Simulation summary

We ran transition-state theory on ωB97M-V//r²SCAN+rVV10 on the reaction [C8H19O3P]* + Mo(CO)6 → [C8H19O3P]Mo(CO)5* + CO at a full inhibitor layer of octylphosphonic acid (bound by OctPO3H2 → OctPO3H2*; 4.5 per nm²) on amorphous Al2O3 with 7.2 OH per nm² (1.11 nm² cell, gas at 10 Pa) (remark: not checked against measurements; from a constrained structure, not a true saddle; one patch of a glass that a learned potential made; the final products' energy is unknown; the reference layer relaxed to a lower form; the slab has a lower form; with estimated vibrations) and found that its log10 of the site-normalised net rate (s⁻¹) at 150 °C, parallel reactions not considered is -53.2, its log10 of the site-normalised net rate (s⁻¹) at 250 °C, parallel reactions not considered is -43.1 and its log10 of the site-normalised net rate (s⁻¹) at 350 °C, parallel reactions not considered is -36.2.
When the reaction O-H* + MoO2Br2 → O-MoOBr2(OH)* on disordered RuO2 layer on Ru(0001), with 3.8 OH per nm² (a model of ruthenium's native oxide) (in-plane cell area 1.57 nm², pressure of the gas 10 Pa) is calculated with transition-state theory on r²SCAN+rVV10 (remark: this method missed its lab check on sticking probabilities; a structure isn't fully relaxed; includes a change of the surface's moments; one patch of a glass that a learned potential made; other bonds change too; the adsorbed molecule has a nearly broken bond; the product can fall back, so it assumes a further step that takes 1 s; with estimated vibrations), the log10 of the site-normalised net rate (s⁻¹) at 150 °C, parallel reactions not considered is -13.6, the log10 of the site-normalised net rate (s⁻¹) at 250 °C, parallel reactions not considered is -10.9, the log10 of the site-normalised net rate (s⁻¹) at 350 °C, parallel reactions not considered is -9.1 and the log10 of the site-normalised net rate (s⁻¹) at 450 °C, parallel reactions not considered is -7.8.
When the reaction Mo(CO)6 → MoC6O6(NH2)* (in which the surface's Si-N bond parts, with what it took from the surface in brackets) at a full inhibitor layer of octylphosphonic acid (bound by OctPO3H2 + NH2* → PC8H18O3* + NH3; 4.3 per nm²) on a-Si3N4 with 4.3 NH2/nm² and 4.3 NH/nm² (in-plane cell area 1.16 nm², pressure of the gas 10 Pa) is calculated with transition-state theory on rev-vdW-DF2//r²SCAN+rVV10 (remark: not checked against measurements; from a constrained structure, not a true saddle; its edge-sharing tetrahedra may be unusually reactive; one patch of a glass that a learned potential made; other bonds change too; the final products' energy is unknown; the slab has a lower form; with estimated vibrations), the log10 of the site-normalised net rate (s⁻¹) at 150 °C, parallel reactions not considered is -96.4, the log10 of the site-normalised net rate (s⁻¹) at 250 °C, parallel reactions not considered is -78.1 and the log10 of the site-normalised net rate (s⁻¹) at 350 °C, parallel reactions not considered is -65.6.
When the reaction C4H10O3P* + H2 → BuPO3H2 + H* at a full inhibitor layer of butylphosphonic acid (bound by BuPO3H2 → PC4H10O3* + H*; 3.8 per nm²) on clean C54-TiSi2(001) (in-plane cell area 1.57 nm², pressure of the gas 10 Pa) is calculated with transition-state theory on rev-vdW-DF2//r²SCAN+rVV10 (remark: r2SCAN+rVV10 missed its lab check on layers' densities and losses; a higher saddle may lie on the way; may be too slow, as its settled product isn't used; the loss may only thin the layer; the slab has a lower form), the log10 of the site-normalised net rate (s⁻¹) at 150 °C, parallel reactions not considered is -31.8, the log10 of the site-normalised net rate (s⁻¹) at 250 °C, parallel reactions not considered is -23.7, the log10 of the site-normalised net rate (s⁻¹) at 350 °C, parallel reactions not considered is -18.2 and the log10 of the site-normalised net rate (s⁻¹) at 450 °C, parallel reactions not considered is -14.2.
When the reaction RuO4 → RuO2* + O* + O* on bare TiC(100) (1.21 nm² cell, gas at 10 Pa) is calculated with transition-state theory on r²SCAN+rVV10 (remark: this method missed its lab check on sticking probabilities; a structure isn't fully relaxed; the path was followed in a higher electronic state), the log10 of the site-normalised net rate (s⁻¹) at 150 °C, parallel reactions not considered is -4.0, the log10 of the site-normalised net rate (s⁻¹) at 250 °C, parallel reactions not considered is -0.7, the log10 of the site-normalised net rate (s⁻¹) at 350 °C, parallel reactions not considered is 1.6 and the log10 of the site-normalised net rate (s⁻¹) at 450 °C, parallel reactions not considered is 3.2.
We ran transition-state theory on ωB97M-V//r²SCAN+rVV10 on the reaction C4H7O2* + H2 → nPrCOOH + H* at a full inhibitor layer of butanoic acid (bound by nPrCOOH + OH* → C4H7O2* + H2O; 3.4 per nm²) on amorphous SiO2 with 4.1 OH per nm² (1.45 nm² cell, gas at 10 Pa) (remark: r2SCAN+rVV10 missed its lab check on layers' densities and losses; a lower path may exist; one patch of a glass that a learned potential made; the loss may only thin the layer; the saddle covers only part of the step; the slab has a lower form) and found that its log10 of the site-normalised net rate (s⁻¹) at 150 °C, parallel reactions not considered is -17.5, its log10 of the site-normalised net rate (s⁻¹) at 250 °C, parallel reactions not considered is -13.8, its log10 of the site-normalised net rate (s⁻¹) at 350 °C, parallel reactions not considered is -11.2 and its log10 of the site-normalised net rate (s⁻¹) at 450 °C, parallel reactions not considered is -9.4.
When the reaction [C6H5N]H* + Ta(NtBu)(NMe2)3 → [C6H5N]Ta(NtBu)(NMe2)2* + HNMe2 (Ta(NtBu)(NMe2)3 = (tert-butylimido)tris(dimethylamido)tantalum) at a full inhibitor layer of aniline (bound by aniline → C6H6N* + ½ H2; 2.6 per nm²) on Mo (110), bare (in-plane cell area 1.54 nm², pressure of the gas 10 Pa) is calculated with transition-state theory on r²SCAN+rVV10 (remark: not checked against measurements; with estimated vibrations), the log10 of the site-normalised net rate (s⁻¹) at 150 °C, parallel reactions not considered is -11.3, the log10 of the site-normalised net rate (s⁻¹) at 250 °C, parallel reactions not considered is -10.4 and the log10 of the site-normalised net rate (s⁻¹) at 350 °C, parallel reactions not considered is -9.7.
We ran transition-state theory on optB88-vdW//r²SCAN+rVV10 on the reaction Ru(tmm)(CO)3 → Ru(tmm)(CO)2* + CO* (Ru(tmm)(CO)3 = tricarbonyl(trimethylenemethane)ruthenium) at a full inhibitor layer of 1,3-diisopropylimidazol-2-ylidene (bound by IiPr → IiPr*; 1.3 per nm²) on Cu (111), bare (in-plane cell area 1.48 nm², pressure of the gas 10 Pa) (remark: not checked against measurements; from a constrained structure, not a true saddle; the inhibitors move aside, over an unknown barrier; the product can fall back, so it assumes a further step that takes 1 s; the top may be a constrained point on the way into the layer; with estimated vibrations) and found that its log10 of the site-normalised net rate (s⁻¹) at 150 °C, parallel reactions not considered is -10.3, its log10 of the site-normalised net rate (s⁻¹) at 250 °C, parallel reactions not considered is -10.9 and its log10 of the site-normalised net rate (s⁻¹) at 350 °C, parallel reactions not considered is -11.2.
We ran transition-state theory on rev-vdW-DF2//r²SCAN+rVV10 on the reaction MoF6 → MoF5* + F* at a full inhibitor layer of ethanol (bound by EtOH → C2H5O* + ½ H2; 6.7 per nm²), less one molecule per cell, on W (110), bare (in-plane cell area 1.48 nm², pressure of the gas 10 Pa) (remark: not checked against measurements; each molecule is taken to wait as the bound ion; from a constrained structure, not a true saddle; the adsorbed precursor is ionized, so this holds only at about one per cell; the inhibitors move aside, over an unknown barrier; the reference layer relaxed to a lower form; the top may be a constrained point on the way into the layer; with estimated vibrations) and found that its log10 of the site-normalised net rate (s⁻¹) at 250 °C, parallel reactions not considered is -0.3, its log10 of the site-normalised net rate (s⁻¹) at 400 °C, parallel reactions not considered is -1.0 and its log10 of the site-normalised net rate (s⁻¹) at 550 °C, parallel reactions not considered is -3.0.
When the reaction HfCpCl3 → HfCl3* + C5H5* (HfCpCl3 = trichloro(cyclopentadienyl)hafnium) on Co (0001), bare (in-plane cell area 0.84 nm², pressure of the gas 10 Pa) is calculated with transition-state theory on rev-vdW-DF2//r²SCAN+rVV10 (remark: this method missed its lab check on sticking probabilities; crowded by its periodic images; from a constrained structure, not a true saddle; the product can fall back, so it assumes a further step that takes 1 s; with estimated vibrations), the log10 of the site-normalised net rate (s⁻¹) at 150 °C, parallel reactions not considered is 2.9, the log10 of the site-normalised net rate (s⁻¹) at 250 °C, parallel reactions not considered is 3.9, the log10 of the site-normalised net rate (s⁻¹) at 350 °C, parallel reactions not considered is 2.8 and the log10 of the site-normalised net rate (s⁻¹) at 450 °C, parallel reactions not considered is 0.6.
When the reaction O-H* + Hf(NMe2)4 → O-Hf(NMe2)3* + HNMe2 (Hf(NMe2)4 = tetrakis(dimethylamido)hafnium) at a full inhibitor layer of butyl(dimethylamino)dimethylsilane (bound by SiMe2(nBu)(NMe2) + H* → SiC6H15* + C2H7N; 2.5 per nm²), less one molecule per cell, on amorphous HfO2 with 6.7 OH per nm² (1.19 nm² cell, gas at 10 Pa) is calculated with transition-state theory on r²SCAN+rVV10 (remark: not checked against measurements; one patch of a glass that a learned potential made; with estimated vibrations), the log10 of the site-normalised net rate (s⁻¹) at 150 °C, parallel reactions not considered is 0.6, the log10 of the site-normalised net rate (s⁻¹) at 250 °C, parallel reactions not considered is -0.8 and the log10 of the site-normalised net rate (s⁻¹) at 350 °C, parallel reactions not considered is -1.7.
When the reaction O-[C3H9Si]* + Ru(EtCp)2 → O-Ru(EtCp)* + [C3H9Si]EtCp (Ru(EtCp)2 = bis(ethylcyclopentadienyl)ruthenium) at a full inhibitor layer of (dimethylamino)trimethylsilane (bound by SiMe3(NMe2) + H* → SiC3H9* + C2H7N; 3.3 per nm²) on Si-OH/Ge-H-terminated Si0.5Ge0.5(100), every dimer having OH on its Si and H on its Ge, on alternate sides of the row (in-plane cell area 1.22 nm², pressure of the gas 10 Pa) is calculated with transition-state theory on HSE06-D3(BJ)//r²SCAN+rVV10 (remark: not checked against measurements; from a constrained structure, not a true saddle; one random arrangement of the alloy; the final products' energy is unknown; with estimated vibrations), the log10 of the site-normalised net rate (s⁻¹) at 150 °C, parallel reactions not considered is -77.6, the log10 of the site-normalised net rate (s⁻¹) at 250 °C, parallel reactions not considered is -62.9 and the log10 of the site-normalised net rate (s⁻¹) at 350 °C, parallel reactions not considered is -53.0.
We ran transition-state theory on optB88-vdW//r²SCAN+rVV10 on the reaction O-[C4H12NSi]* + HfCl4 → O-HfCl3* + [C4H12NSi]Cl at a full inhibitor layer of bis(dimethylamino)dimethylsilane (bound by SiMe2(NMe2)2 + H* → SiC4H12N* + C2H7N; 1.4 per nm²), less one molecule per cell, on Cu2O(100) surface bearing 5.6 bridging OH groups per nm², representing the native oxide of copper (in-plane cell area 1.43 nm², pressure of the gas 10 Pa) (remark: not checked against measurements; with estimated vibrations) and found that its log10 of the site-normalised net rate (s⁻¹) at 150 °C, parallel reactions not considered is -11.4, its log10 of the site-normalised net rate (s⁻¹) at 250 °C, parallel reactions not considered is -6.8 and its log10 of the site-normalised net rate (s⁻¹) at 350 °C, parallel reactions not considered is -3.8.
We ran transition-state theory on optB88-vdW//r²SCAN+rVV10 on the reaction Hf(NMe2)4 → Hf(NMe2)3* + NMe2* (Hf(NMe2)4 = tetrakis(dimethylamido)hafnium) at a full inhibitor layer of aniline (bound by aniline → C6H6N* + ½ H2; 3.9 per nm²) on bare cubic-phase TaN(100) with a distortion (in-plane cell area 1.54 nm², pressure of the gas 10 Pa) (remark: not checked against measurements; a structure isn't fully relaxed; from a constrained structure, not a true saddle; its electronic state is in doubt; the final products' energy is unknown; the ideal slab's distortion is peculiar to this cell; with estimated vibrations) and found that its log10 of the site-normalised net rate (s⁻¹) at 150 °C, parallel reactions not considered is -45.8, its log10 of the site-normalised net rate (s⁻¹) at 250 °C, parallel reactions not considered is -38.4 and its log10 of the site-normalised net rate (s⁻¹) at 350 °C, parallel reactions not considered is -33.3.
When the reaction O-H* + Ru(EtCp)(NC4H4) → O-Ru(EtCp)* + pyrrole (Ru(EtCp)(NC4H4) = (ethylcyclopentadienyl)(pyrrolyl)ruthenium) on amorphous TiO2 surface with an OH density of 4.1 nm⁻² (in-plane cell area 1.46 nm², pressure of the gas 10 Pa) is calculated with transition-state theory on r²SCAN+rVV10 (remark: this method missed its lab check on sticking probabilities; one patch of a glass that a learned potential made), the log10 of the site-normalised net rate (s⁻¹) at 150 °C, parallel reactions not considered is 1.2.
We ran transition-state theory on optB88-vdW//r²SCAN+rVV10 on the reaction [C4H7O]* + Hf(NMe2)4 → NMe2* + [C4H7O]Hf(NMe2)3* (Hf(NMe2)4 = tetrakis(dimethylamido)hafnium) at a full inhibitor layer of butanal (bound by butanal → C4H7O* + ½ H2; 5.4 per nm²) on bare Pt(111) (1.67 nm² cell, gas at 10 Pa) (remark: not checked against measurements; a structure isn't fully relaxed; from a constrained structure, not a true saddle; the final products' energy is unknown; the reference layer relaxed to a lower form; with estimated vibrations) and found that its log10 of the site-normalised net rate (s⁻¹) at 150 °C, parallel reactions not considered is -36.1, its log10 of the site-normalised net rate (s⁻¹) at 250 °C, parallel reactions not considered is -30.4 and its log10 of the site-normalised net rate (s⁻¹) at 350 °C, parallel reactions not considered is -26.4.